According to rev-vdW-DF2, an ordered monolayer of the carboxylic acid C12H22O2 (R-COOH → RCOO* + H*, R = undec-10-enyl, H* on a surface anion) on uncoated rutile-phase TiO2(110) (remark: not checked against measurements; sensitive to the slab's thickness; a small difference, which magnifies errors; at one density or more, not every molecule is bonded to the surface; at one density or more, protons moved, so the layer isn't quite the equation's product) has a reaction energy per added molecule (on going from 3.49 to 5.23 per nm², negative if favourable) of -1.6 eV.
According to rev-vdW-DF2, an ordered monolayer of the aminosilane C16H21NSi (O-H* + R-SiMe2(NMe2) → O-SiMe2R* + HNMe2, R = biphenyl-4-yl) on 4H-SiC(0001) with one OH on every top-layer Si atom (remark: not checked against measurements; on the hexagonally stacked one of this polytype's two terraces; a small difference, which magnifies errors; at one density or more, the reference surface relaxed to a lower form) has a reaction energy per added molecule (on going from 2.04 to 2.44 per nm², negative if favourable) of 1.2 eV.
At the BEEF-vdW on rev-vdW-DF2 geometries level, an ordered monolayer of the carboxylic acid C5H10O2 (R-COOH → RCOO* + H*, R = butyl, H* on a surface anion) on bare m-ZrO2(001) surface (remark: not checked against measurements; the surface may rebuild to a lower form; a small difference, which magnifies errors; at one density or more, includes a rearrangement of the surface) shows a reaction energy per added molecule (on going from 2.48 to 3.73 per nm², negative if favourable) of -1.0 eV.
According to optB88-vdW on rev-vdW-DF2 geometries, an ordered monolayer of the alkyne C20H38 (R-C≡CH → RCC* + ½ H2, R = octadecyl) on pristine (111) facet of Ag (remark: not checked against measurements; a small difference, which magnifies errors) has a reaction energy per added molecule (on going from 3.97 to 4.63 per nm², negative if favourable) of -2.4 eV and a reaction energy per added molecule (on going from 4.63 to 5.56 per nm², negative if favourable) of -2.2 eV.
According to BEEF-vdW on rev-vdW-DF2 geometries, an ordered monolayer of the phosphonic acid C11H26NO3P (R-PO(OH)2 → RPO3H* + ½ H2, R = 11-aminoundecyl) on pristine (100) facet of Cu (remark: not checked against measurements; a small difference, which magnifies errors) has a reaction energy per added molecule (on going from 3.94 to 4.51 per nm², negative if favourable) of -2.6 eV.
At the BEEF-vdW on rev-vdW-DF2 geometries level, an ordered monolayer of the phosphonic acid C12H24F3O3P (R-PO(OH)2 → RPO3H* + ½ H2, R = 12,12,12-trifluorododecyl) on pristine (111) facet of Ni (remark: not checked against measurements; a small difference, which magnifies errors) shows a reaction energy per added molecule (on going from 3.21 to 3.85 per nm², negative if favourable) of 0.7 eV and a reaction energy per added molecule (on going from 3.85 to 4.81 per nm², negative if favourable) of -3.0 eV.
According to optB88-vdW on rev-vdW-DF2 geometries, an ordered monolayer of the aminosilane C15H36N2Si (O-H* + R-SiMe2(NMe2) → O-SiMe2R* + HNMe2, R = 11-aminoundecyl) on hydroxylated (0001) surface of α-quartz SiO2 (geminal silanols, 9.7 OH/nm²) (remark: not checked against measurements; a small difference, which magnifies errors) has a reaction energy per added molecule (on going from 1.95 to 2.44 per nm², negative if favourable) of -1.4 eV and a reaction energy per added molecule (on going from 2.44 to 3.25 per nm², negative if favourable) of -0.8 eV.
At the rev-vdW-DF2 level, an ordered monolayer of the phosphonic acid C12H27O3P (R-PO(OH)2 → RPO3H* + H*, R = dodecyl, H* on a surface anion) on bare tetragonal SrTiO3(001), TiO2-ended (remark: not checked against measurements; a small difference, which magnifies errors; at one density or more, a proton has passed between the heads, so the equation gives their average form) shows a reaction energy per added molecule (on going from 3.30 to 4.95 per nm², negative if favourable) of -2.1 eV.
At the BEEF-vdW on rev-vdW-DF2 geometries level, an ordered monolayer of C6H6O (R-OH → RO* + ½ H2, R = phenyl) on pristine RuAl(110) (remark: not checked against measurements; r2SCAN+rVV10's magnetism here may be an artefact; a small difference, which magnifies errors; at one density or more, a ring has leant over, and binds through its carbons) shows a reaction energy per added molecule (on going from 3.19 to 3.99 per nm², negative if favourable) of -0.1 eV.
According to optB88-vdW on rev-vdW-DF2 geometries, an ordered monolayer of the alcohol C4H10O (R-OH → RO* + ½ H2, R = butyl) on pristine (111) facet of Ir (remark: not checked against measurements; a thicker slab probably binds a little more strongly; a small difference, which magnifies errors) has a reaction energy per added molecule (on going from 3.93 to 4.49 per nm², negative if favourable) of -0.3 eV and a reaction energy per added molecule (on going from 4.49 to 5.24 per nm², negative if favourable) of -0.6 eV.
According to optB88-vdW on rev-vdW-DF2 geometries, an ordered monolayer of the aminosilane C14H16F17NSi (O-H* + R-SiMe2(NMe2) → O-SiMe2R* + HNMe2, R = 1H,1H,2H,2H-perfluorodecyl) on Si(111), with one OH on each top Si atom (remark: not checked against measurements; a small difference, which magnifies errors) has a reaction energy per added molecule (on going from 2.23 to 2.61 per nm², negative if favourable) of -1.3 eV and a reaction energy per added molecule (on going from 2.61 to 3.13 per nm², negative if favourable) of -0.1 eV.
At the optB88-vdW on rev-vdW-DF2 geometries level, an ordered monolayer of C6H6O (R-OH → RO* + ½ H2, R = phenyl) on bare Mo(110) (remark: not checked against measurements; a small difference, which magnifies errors; at one density or more, a ring has leant over, and binds through its carbons) shows a reaction energy per added molecule (on going from 3.58 to 4.09 per nm², negative if favourable) of -3.0 eV and a reaction energy per added molecule (on going from 4.09 to 4.77 per nm², negative if favourable) of -2.5 eV.
According to rev-vdW-DF2, an ordered monolayer of the carboxylic acid C8H8O2 (R-COOH → RCOO* + H*, R = benzyl, H* on a surface anion) on pristine AlN(10-10) (remark: not checked against measurements; a small difference, which magnifies errors) has a reaction energy per added molecule (on going from 2.59 to 3.24 per nm², negative if favourable) of -5.0 eV and a reaction energy per added molecule (on going from 3.24 to 4.32 per nm², negative if favourable) of -2.5 eV.
At the BEEF-vdW on rev-vdW-DF2 geometries level, an ordered monolayer of the phosphonic acid C8H19O3P (R-PO(OH)2 → RPO3H* + H*, R = octyl, H* on a surface anion) on bare hexagonal La2O3(0001) (remark: not checked against measurements; a small difference, which magnifies errors; at one density or more, protons moved, so the layer isn't quite the equation's product; at one density or more, includes a rearrangement of the surface) shows a reaction energy per added molecule (on going from 2.99 to 3.74 per nm², negative if favourable) of -4.0 eV and a reaction energy per added molecule (on going from 3.74 to 4.99 per nm², negative if favourable) of 2.3 eV.
According to BEEF-vdW on rev-vdW-DF2 geometries, an ordered monolayer of the thiol C12H26S (R-SH → RS* + ½ H2, R = dodecyl) on clean β-Mo2N (001) surface (remark: not checked against measurements; r2SCAN+rVV10's magnetism here may be an artefact; the uncoated surface has a lower, rebuilt form; a small difference, which magnifies errors) has a reaction energy per added molecule (on going from 3.69 to 5.54 per nm², negative if favourable) of -1.7 eV.
At the r2SCAN+rVV10 on rev-vdW-DF2 geometries level, an ordered monolayer of the phosphonic acid C6H7O3P (R-PO(OH)2 → RPO3* + H2, R = phenyl) on pristine (111) facet of Au (remark: not checked against measurements; without the herringbone reconstruction; a small difference, which magnifies errors) shows a reaction energy per added molecule (on going from 3.43 to 3.92 per nm², negative if favourable) of 0.6 eV and a reaction energy per added molecule (on going from 3.92 to 4.58 per nm², negative if favourable) of 0.7 eV.
At the rev-vdW-DF2 level, an ordered monolayer of the carboxylic acid C9H18O2 (R-COOH → RCOO* + ½ H2, R = octyl) on pristine (110) facet of Ta (remark: not checked against measurements; a small difference, which magnifies errors; at one density or more, a carboxylate has bent over, and binds through its carbon too) shows a reaction energy per added molecule (on going from 4.35 to 5.21 per nm², negative if favourable) of -2.7 eV.
At the optB88-vdW on rev-vdW-DF2 geometries level, an ordered monolayer of the thiol C12H26S (R-SH → RS* + ½ H2, R = dodecyl) on pristine (0001) facet of Re (remark: not checked against measurements; a small difference, which magnifies errors) shows a reaction energy per added molecule (on going from 3.81 to 4.36 per nm², negative if favourable) of -2.9 eV and a reaction energy per added molecule (on going from 4.36 to 5.08 per nm², negative if favourable) of -2.0 eV.
According to rev-vdW-DF2, an ordered monolayer of the carboxylic acid C5H10O2 (R-COOH → RCOO* + ½ H2, R = butyl) on bare NiAl(110) (remark: not checked against measurements; a small difference, which magnifies errors) has a reaction energy per added molecule (on going from 3.46 to 4.33 per nm², negative if favourable) of -2.0 eV.
According to rev-vdW-DF2, an ordered monolayer of the phosphonic acid C12H11O3P (R-PO(OH)2 → RPO3H* + H*, R = biphenyl-4-yl, H* on a surface anion) on uncoated rutile-phase SnO2(110) (remark: not checked against measurements; sensitive to the slab's thickness; a small difference, which magnifies errors; at one density or more, a proton has passed between the heads, so the equation gives their average form; at one density or more, protons moved, so the layer isn't quite the equation's product) has a reaction energy per added molecule (on going from 2.33 to 3.11 per nm², negative if favourable) of -2.7 eV.
At the BEEF-vdW on rev-vdW-DF2 geometries level, an ordered monolayer of the phosphonic acid C4H11O3P (R-PO(OH)2 → RPO3* + H2, R = butyl) on pristine (111) facet of Rh (remark: not checked against measurements; a small difference, which magnifies errors) shows a reaction energy per added molecule (on going from 3.22 to 4.02 per nm², negative if favourable) of -0.4 eV and a reaction energy per added molecule (on going from 4.02 to 4.60 per nm², negative if favourable) of 0.5 eV.
According to rev-vdW-DF2, an ordered monolayer of the carboxylic acid C13H26O2 (R-COOH → RCOO* + H*, R = dodecyl, H* on a surface anion) on pristine GaN(10-10) (remark: not checked against measurements; a small difference, which magnifies errors) has a reaction energy per added molecule (on going from 2.43 to 3.04 per nm², negative if favourable) of -4.5 eV and a reaction energy per added molecule (on going from 3.04 to 4.06 per nm², negative if favourable) of -2.9 eV.
According to rev-vdW-DF2, an ordered monolayer of the sulfonic acid C10H5F17O3S (R-SO3H → RSO3* + ½ H2, R = 1H,1H,2H,2H-perfluorodecyl) on pristine (111) facet of Pt (remark: not checked against measurements; a small difference, which magnifies errors) has a reaction energy per added molecule (on going from 2.50 to 3.00 per nm², negative if favourable) of -1.2 eV.
At the rev-vdW-DF2 level, an ordered monolayer of the carboxylic acid C8H8O2 (R-COOH → RCOO* + H*, R = benzyl, H* on a surface anion) on unpassivated (10-10) face of wurtzite ZnO (remark: not checked against measurements; a small difference, which magnifies errors) shows a reaction energy per added molecule (on going from 2.39 to 2.98 per nm², negative if favourable) of -2.0 eV and a reaction energy per added molecule (on going from 2.98 to 3.98 per nm², negative if favourable) of -1.9 eV.
At the BEEF-vdW on rev-vdW-DF2 geometries level, an ordered monolayer of the thiol C10H5F17S (R-SH → RS* + ½ H2, R = 1H,1H,2H,2H-perfluorodecyl) on pristine TiC(100) (remark: not checked against measurements; a small difference, which magnifies errors) shows a reaction energy per added molecule (on going from 2.68 to 3.06 per nm², negative if favourable) of -0.2 eV and a reaction energy per added molecule (on going from 3.06 to 3.57 per nm², negative if favourable) of -1.7 eV.
At the rev-vdW-DF2 level, an ordered monolayer of the alcohol C8H18O (R-OH → RO* + H*, R = octyl, H* on a surface anion) on bare rutile GeO2(110) (remark: not checked against measurements; sensitive to the slab's thickness; a small difference, which magnifies errors; at one density or more, protons moved, so the layer isn't quite the equation's product) shows a reaction energy per added molecule (on going from 2.80 to 3.74 per nm², negative if favourable) of -1.8 eV and a reaction energy per added molecule (on going from 3.74 to 4.20 per nm², negative if favourable) of -0.7 eV.
According to rev-vdW-DF2, an ordered monolayer of the phosphonic acid C12H24F3O3P (R-PO(OH)2 → RPO3H* + ½ H2, R = 12,12,12-trifluorododecyl) on bare Co(0001) (remark: not checked against measurements; a small difference, which magnifies errors) has a reaction energy per added molecule (on going from 3.17 to 3.81 per nm², negative if favourable) of -2.7 eV and a reaction energy per added molecule (on going from 3.81 to 4.76 per nm², negative if favourable) of -2.6 eV.
According to optB88-vdW on rev-vdW-DF2 geometries, an ordered monolayer of the phosphonic acid C10H6F17O3P (R-PO(OH)2 → RPO3H* + ½ H2, R = 1H,1H,2H,2H-perfluorodecyl) on clean Ta-terminated θ-TaN(0001) (remark: not checked against measurements; the uncoated surface has a lower, rebuilt form; a small difference, which magnifies errors; at one density or more, a packing that reacted further is lower, so the layer may not last) has a reaction energy per added molecule (on going from 2.69 to 3.36 per nm², negative if favourable) of -3.8 eV.
According to r2SCAN+rVV10 on rev-vdW-DF2 geometries, an ordered monolayer of the phosphonic acid C6H2F5O3P (R-PO(OH)2 → RPO3H* + ½ H2, R = pentafluorophenyl) on pristine (110) facet of W (remark: not checked against measurements; a small difference, which magnifies errors) has a reaction energy per added molecule (on going from 2.83 to 3.54 per nm², negative if favourable) of -3.6 eV and a reaction energy per added molecule (on going from 3.54 to 4.04 per nm², negative if favourable) of -5.0 eV.
At the optB88-vdW on rev-vdW-DF2 geometries level, an ordered monolayer of the thiol C4H10S (R-SH → RS* + ½ H2, R = butyl) on bare CoSi2(111), ending in a Si-Co-Si trilayer (remark: not checked against measurements; a small difference, which magnifies errors) shows a reaction energy per added molecule (on going from 3.28 to 4.10 per nm², negative if favourable) of -1.2 eV and a reaction energy per added molecule (on going from 4.10 to 5.47 per nm², negative if favourable) of 0.0 eV.
According to BEEF-vdW on rev-vdW-DF2 geometries, an ordered monolayer of the amine C12H27N (R-NH2 → RNH2*, R = dodecyl) on bare RuO2(110) (remark: not checked against measurements; r2SCAN+rVV10's magnetism here may be an artefact; a small difference, which magnifies errors; at one density or more, not every molecule is bonded to the surface; at one density or more, without spin, though the layer may be magnetic) has a reaction energy per added molecule (on going from 3.40 to 5.10 per nm², negative if favourable) of -1.3 eV.
According to BEEF-vdW on rev-vdW-DF2 geometries, an ordered monolayer of C6H6O (R-OH → RO* + H*, R = phenyl, H* on a surface anion) on clean (1-102) facet of α-phase Al2O3 (remark: not checked against measurements; a small difference, which magnifies errors) has a reaction energy per added molecule (on going from 2.74 to 4.11 per nm², negative if favourable) of -1.6 eV.